{"compound": "Sr2RhCuAl4", "space_group": "Amm2", "method": "r²SCAN", "reflectance (450 nm) [%]": 43, "reflectance (550 nm) [%]": 41, "reflectance (633 nm) [%]": 57, "reflectance (650 nm) [%]": 59}
{"compound": "orthorhombic Au2CuSr2", "space_group": "Immm, #71", "method": "r²SCAN", "reflectance (450 nm) [%]": 46, "reflectance (550 nm) [%]": 60, "reflectance (633 nm) [%]": 63, "reflectance (650 nm) [%]": 64}
{"compound": "LaMgPt", "space_group": "P-62m", "method": "r²SCAN", "reflectance (450 nm) [%]": 41, "reflectance (550 nm) [%]": 60, "reflectance (633 nm) [%]": 62, "reflectance (650 nm) [%]": 62}
{"compound": "tetragonal BiInNi6", "space_group": "P4/mmm, #123", "method": "r²SCAN", "reflectance (450 nm) [%]": 50, "reflectance (550 nm) [%]": 61, "reflectance (633 nm) [%]": 69, "reflectance (650 nm) [%]": 70}
{"compound": "rhombohedral Au8Ca3Sb", "space_group": "R3m, #160", "method": "r²SCAN", "reflectance (450 nm) [%]": 54, "reflectance (550 nm) [%]": 55, "reflectance (633 nm) [%]": 61, "reflectance (650 nm) [%]": 62}
{"compound": "monoclinic Ag2Sr3Sb4", "space_group": "C2/m, #12", "method": "r2SCAN+rVV10", "reflectance (450 nm) [%]": 43, "reflectance (550 nm) [%]": 37, "reflectance (633 nm) [%]": 39, "reflectance (650 nm) [%]": 40}
{"compound": "HfNbSb", "space_group": "Pmmn", "method": "r²SCAN", "reflectance (450 nm) [%]": 52, "reflectance (550 nm) [%]": 53, "reflectance (633 nm) [%]": 51, "reflectance (650 nm) [%]": 51}
{"compound": "hexagonal GaTi4SiN2", "space_group": "P-6m2, #187", "method": "r²SCAN", "reflectance (450 nm) [%]": 51, "reflectance (550 nm) [%]": 53, "reflectance (633 nm) [%]": 51, "reflectance (650 nm) [%]": 51}